Simulation summary

RPBE//rev-vdW-DF2 predicts that the reaction MoCp(CO)2(NO)* → Mo(cyclo[CCHCHCHCH])(CO)2(NO)* + H* on Mo(110) precovered with 9.1 CO per nm² (periodic surface cell of 1.75 square nanometres) (remark: the barrier may be too high, as the path starts above the reactants' lowest state; the layer rearranges into a higher form than its reference, and a lower one may exist; any barrier to entering the layer is left out) has an energy of the transition state relative to the gas-phase reactant of 1.97 eV.
HSE06 predicts that a hafnium-for-zirconium substitution paired with a magnesium-for-zirconium substitution in monoclinic ZrO2 (charge -1, spin 1/2, about C1 symmetry, nucleus: Mg with 6 O at 2.02 to 2.24 Å, part of the defect, 2.18 Å from the atom with the most spin) (remark: this charge is never the stable one; the isotropic part lacks core polarization) has an isotropic ²⁵Mg hyperfine coupling a of 1.98 MHz and an axial ²⁵Mg hyperfine coupling b (A∥ = a + 2b) of -0.25 MHz.
optB88-vdW//rev-vdW-DF2 predicts that atomic Cl adsorbed on Si-terminated C54-TiSi2(111) precovered with 5.9 I per nm² (periodic surface cell of 1.36 square nanometres) (remark: the same calculation in rev-vdW-DF2 missed its lab check on clean surfaces; the surface itself rearranges; the layer has a lower arrangement that the search missed) has an adsorption energy (negative if bound) of -3.20 eV and a change in adsorption energy from the clean surface (positive if weaker) of 0.05 eV.
r2SCAN predicts that a Zn atom (bonded to 4 O; 3.88 Å from the defect) at an O vacancy with one H 2.1 Å away (charge -1; as H on metal; the missing O was bonded to 2 In and 1 Ga; the metals nearest to the vacant site are Ga at 1.5 Å, In at 1.7 Å, In at 2.3 Å, Ga at 3.8 Å and In at 3.9 Å) in non-crystalline In–Ga–Zn oxide with [In]:[Ga]:[Zn] = 2:1:1 (remark: not checked against measurements; a learned potential made the glass; metals trap two of the electrons, and in HSE06 such forms are almost never as stable as charge +1; without the cell's charged background, about 0.2 eV higher per unit of positive charge; with the core hole its sign may differ) has an initial-state Zn 1s binding-energy shift (relative to its element's mean in the defect-free film) of 0.01 eV and an initial-state Zn 1s binding-energy shift (relative to the same atom without the defect) of -0.12 eV.
r²SCAN on PBEsol geometries predicts that interstitial F at the 1/2⟨111⟩ 71° mixed dislocation in Ta [Im-3m] (Burgers vector 1/2⟨111⟩, line along ⟨111⟩, glide plane (110), one defect per 8.5 Å of line) (remark: this method missed its lab check) has a binding energy to the dislocation (positive if they attract) of 0.71 eV.
RPBE//rev-vdW-DF2 gives the reaction Ru(acac)3* + O* → Ru(acac)2* + CH3C(O)2CHC(CH3)O* on Ru(10-11) (acac: acetylacetonate) (remark: close to its periodic image, so may depend on the cell's size; the saddle is only one stage's, and another may be higher; the barrier may be far too high, as the path may not begin at the reactant's lowest pose; DFT didn't follow the whole path) an activation barrier from the separately adsorbed reactants of 1.62 eV.
transition-state theory on RPBE//r²SCAN+rVV10 gives the ligand transfer O* + NbCl5 → O-NbCl4* + Cl*, which hands Cl to a top Y atom (originally bonded to 5 O) on bare bixbyite Y2O3(111) (1.94 nm² cell) (remark: not checked against measurements; a higher saddle may lie on the way; the ligand ends on another atom) a log10 of the rate constant of crossing the barrier in s⁻¹ (from the adsorbed state, 150 °C) of -4.7, a log10 of the rate constant of crossing the barrier in s⁻¹ (from the adsorbed state, 250 °C) of -1.3 and a log10 of the rate constant of crossing the barrier in s⁻¹ (from the adsorbed state, 350 °C) of 0.9.
r²SCAN+rVV10 predicts that the band of the Si-O stretch of OH bonded to Si (mixed with the bend of OH bonded to Si; motion of the slab's own bonds; one mode per cell) at the reacting site after the step O-H* + Hf(NMe2)4 → O-Hf(NMe2)3* + HNMe2 on Si0.5Ge0.5(100) in which the dimer Si carries OH and the dimer Ge carries H, alternating sides along the row (slab model with a cell area of 1.2 nm²) (remark: not checked against measurements; one random arrangement of the alloy; the product may have lower forms) has an infrared intensity (per cell, field normal to the surface) of 39 km/mol.
r²SCAN on HSE06 geometries gives a niobium-for-aluminum substitution in corundum (Al2O3) (charge +1, spin 1/2, about C1 symmetry, nucleus: O with 3 Al at 1.84 to 2.01 Å and 1 Nb at 1.99 Å, 1.99 Å from the atom with the most spin) (remark: in a test radical the isotropic part was over 25% off the all-electron value) an isotropic ¹⁷O hyperfine coupling a of -6.60 MHz and an axial ¹⁷O hyperfine coupling b (A∥ = a + 2b) of -7.46 MHz.
r2SCAN predicts that an O atom (bonded to 3 In and 1 Zn; 3.44 Å from the defect) at interstitial H (charge -1; as a hydroxyl; nearest metals In at 2.6 Å, In at 2.7 Å, In at 2.7 Å, In at 3.0 Å and In at 3.1 Å) in non-crystalline In–Ga–Zn oxide with [In]:[Ga]:[Zn] = 4:1:1 (remark: such values missed their lab check; a learned potential made the glass; it may ionize in a larger cell; metals trap two of the electrons, and in HSE06 such forms are almost never as stable as charge +1; the sign means little, as η is near 1) has a quadrupole coupling C_Q of ¹⁷O of 1.80 MHz and a field-gradient asymmetry η of 0.98.
r²SCAN ΔSCF on HSE06 geometries gives an Al atom (bonded to 4 O at 1.70 to 1.84 Å; 3.0 Å from the defect's centre; 1.9 Å into the amorphous Al2O3 from the interface) at an O vacancy with added S (charge +2; 0.7 Å into the amorphous InGaZnO4 from the interface) in a stack of amorphous Al2O3/amorphous InGaZnO4 heterostructure (remark: atoms' shifts narrowly missed their lab check; one small model of the interface; includes a wider rearrangement of the stack; atoms move off their sites; the frozen core made Al's shifts 12% off in test molecules) a core-level Al 2p binding-energy shift (relative to the same atom without the defect) of 0.51 eV.
r2SCAN predicts that a Si dangling bond (backed by three O) with Sb in place of the Si near the interface of SiO2 on Si(110) (distance from interface 2 into the amorphous SiO2: 4.3 Å) (remark: one site in one model; shallow levels aren't counted) has a stable charge across the gap of Si of 0.00 e.
r²SCAN+rVV10 predicts that polar orthorhombic (Pca21) Hf0.5Zr0.5O2 with Ti on 12.5% of the cation sites (ε = -2% (biaxial), (001) film, Hf14Zr14Ti4O64 SQS supercell, uniform P reversal along the tetragonal-mediated path) (remark: not checked against measurements) has a switching barrier of 74.6 meV per formula unit, an energy of the reversed state relative to the start, with the dopants left in place of 2.8 meV per formula unit and a spontaneous polarization (half the charge switched along c) of 62.7 μC/cm².
HSE06-D3(BJ)//r²SCAN+rVV10 gives the etch step (*O)Si(CH3)3 + HF(g) + H2O(g) → *OH + H2O(g) + SiF(CH3)3(g) (HF breaking the last Si-O back bond, with H2O as the proton's relay) on α-cristobalite SiO2(101) with mixed OSiMe3/OH termination (2.4 and 2.4 nm⁻², respectively) (in-plane supercell area: 1.63 nm2) (remark: not checked against measurements) a co-adsorption energy of both molecules before reaction (negative if bound) of -1.35 eV, a reaction energy (from the separated reactants to the separated products) of -0.29 eV, a reaction energy (from the separated reactants to the adsorbed products, before desorption) of -1.22 eV and a desorption energy of both gaseous products of 0.93 eV.
r²SCAN+rVV10//rev-vdW-DF2 predicts that the reaction 27 Mo2N(s) + Mo((CH3)3CN)2(N(CH3)2)2(g) → 12 Mo2C(s) + 31 MoN(s) + 15 H2(g) (remark: this method missed its lab check, putting depositions too far uphill) has an electronic reaction energy of -5.77 eV, a reaction free energy with each gas at 1 bar (200 °C) of -15.10 eV, a reaction free energy with each gas at 1 bar (300 °C) of -16.34 eV and a reaction free energy with each gas at 1 bar (400 °C) of -17.57 eV.
RPBE//r²SCAN+rVV10 gives the reaction GaCl3(g) → GaCl2* + Cl* (dissociative adsorption) at the two atoms of one dimer (bare As and bare As) on clean β2(2×4) reconstruction of InAs(001) (topmost dimer, cell area 2.96 nm²) (remark: r2SCAN+rVV10 missed its lab check on barriers; a lower path may exist) an activation barrier (from the adsorbed state) of 1.67 eV, a transition-state energy (relative to the separated reactants) of 0.92 eV and a reverse barrier of 0.01 eV.
RPBE//rev-vdW-DF2 gives the reaction AlH(acac)* → Al(acac)* + H* on Al-terminated Ni2Al3(10-11) (acac: acetylacetonate) (remark: this method puts whole depositions too far uphill) a reaction energy (each species adsorbed separately) of 0.35 eV.
ωB97M-V/SMD//B3LYP-D4 gives the TS of W–O bond cleavage by OH⁻ in water, for the WO2(OH)–OWO2OH cluster model of WO3 (2 further explicit waters, etchant at 1 mol/L, hydrolysis; at this point: W-O breaks) a W-O Wiberg bond order (bond to the leaving group) of 0.04.
r²SCAN molecular dynamics predicts that the recoil ejection of NH3 from the surface of reconstructed NH2- and NH-terminated amorphous Si3N4 surface with 3.4 HCl/nm² added (one run with NH3 recoiling as a unit at an initial 4.206 eV along the outward normal, bound to the surface by 1 N–Si bond, its N starting 2.00 Å below the uppermost atom, 1.16 nm² supercell at 0 K) (remark: may be off, as the trajectory didn't conserve energy well; a learned potential made the glass) has a gain in potential energy (at 8.12 fs) of 1.16 eV, a gain in potential energy (at 18.6 fs) of 2.40 eV, a gain in potential energy (at 32.1 fs) of 3.17 eV, a gain in potential energy (at 50.1 fs) of 3.37 eV, a gain in potential energy (at 74.02 fs) of 3.01 eV and a gain in potential energy (at 98.02 fs) of 3.00 eV.
r2SCAN predicts that the C-H complex (off-center substitutional C at the Ni site, interstitial H) in NiSi [Pnma, #62] (MnP prototype, 96-site supercell, pair distance 1.08 Å, 3 common host neighbours, C coordinated by 3 Si and 1 Ni, H by 6 Si) (remark: not checked against measurements; may include binding to the vacancy beside C; the interaction reaches far, so further shells and periodic images may matter) has a binding energy (positive if they attract) of 0.934 eV.
r2SCAN predicts that a cobalt-for-nitrogen substitution in TaN [P-62m, #189] (remark: not checked against measurements; may not be converged with the cell's size) has a solution energy (against bulk Co and N2) of 6.66 eV.
r²SCAN+rVV10 predicts that a vacuum-separated HfO2 (101) slab containing 4 cation planes and constructed from the non-centrosymmetric orthorhombic structure (space group Pca2_1) (Ps along c, 1 × (OH⁻ on the + face, H⁺ on the − face) adsorbed per cell of area 36 Å²) (remark: not checked against measurements; the bare film is only metastable) has an energy change from the bare film (per pair of charges put on the faces, taking up H2O, negative if favorable) of -3.077 eV.
r2SCAN gives a Ga atom (bonded to 5 O; 3.73 Å from the defect) at an O vacancy holding two H (charge 0; as two H on metals; the missing O was bonded to 3 In and 1 Ga; nearest metals Ga at 2.1 Å, In at 2.2 Å, In at 2.2 Å, In at 2.3 Å and In at 3.6 Å) in amorphous indium-gallium oxide (3:1 In:Ga) (remark: not checked against measurements; a learned potential made the glass; with the core hole its sign may differ) an initial-state Ga 1s binding-energy shift (relative to its element's mean in the defect-free film) of -0.12 eV and an initial-state Ga 1s binding-energy shift (relative to the same atom without the defect) of -0.03 eV.
ωB97M-V/SMD//B3LYP-D4 gives Al–N bond scission in Al(OH)F(H2O)-NHAl(OH)2(H2O), a molecular model of AlN, via acidic hydrolysis with H3O⁺ in water (hydrolytic pathway, 1 M etchant, 3 added explicit waters) (remark: this method missed its lab check; the change with temperature is unreliable; the metal has fewer neighbors than in many solids, so may react far more easily than its film; the metal may hold too few waters; ωB97M-V's barriers on metals are below measured ones; forms with a further bridge, which can be much lower, were left out) a Gibbs energy barrier at 80 °C (largest rise from the reactants or any minimum reached first) of 74.4 kJ/mol, a log10 of the Eyring rate per bond in s⁻¹ (80 °C, 1 mol/L of etchant) of 1.9, a Gibbs energy barrier at 160 °C (largest rise from the reactants or any minimum reached first) of 76.1 kJ/mol and a log10 of the Eyring rate per bond in s⁻¹ (160 °C, 1 mol/L of etchant) of 3.8.